Calculated properties

- TaRu₅ in #189: r2SCAN theoretical density 13.38 g/cm^3, energy relative to competing phases 75 meV/atom, cohesive energy per atom 6.68 eV/atom, density of states at the Fermi level 1.07 per eV per atom
- Sc2O2S in P63/mmc: r2SCAN theoretical density 3.78 g/cm^3, energy relative to competing phases -34 meV/atom, cohesive energy per atom 6.66 eV/atom
- MoPt in #51: r2SCAN theoretical density 15.98 g/cm^3, energy relative to competing phases -58 meV/atom, cohesive energy per atom 6.00 eV/atom, density of states at the Fermi level 0.69 per eV per atom; vs expt.: MoPt (phase not stated): density 15.7 g/cm³ (approximate)
- Dy₄S₃ in #166: r²SCAN+rVV10 theoretical density 7.78 g/cm^3, energy relative to competing phases 20 meV/atom, density of states at the Fermi level 0.33 per eV per atom
- Er₅CuS₄ in #12: r²SCAN+rVV10 theoretical density 8.36 g/cm^3, energy relative to competing phases 18 meV/atom, density of states at the Fermi level 0.39 per eV per atom
- Sc₂S in #164: r2SCAN theoretical density 3.26 g/cm^3, energy relative to competing phases 17 meV/atom, cohesive energy per atom 5.06 eV/atom, density of states at the Fermi level 0.56 per eV per atom
- MgPd6Tl in I4mm: r2SCAN theoretical density 11.34 g/cm^3, energy relative to competing phases 8 meV/atom, cohesive energy per atom 3.90 eV/atom, density of states at the Fermi level 0.81 per eV per atom
- Ba2Ag6As5 in I4/mmm: r2SCAN theoretical density 7.28 g/cm^3, energy relative to competing phases 35 meV/atom, cohesive energy per atom 3.17 eV/atom, density of states at the Fermi level 0.21 per eV per atom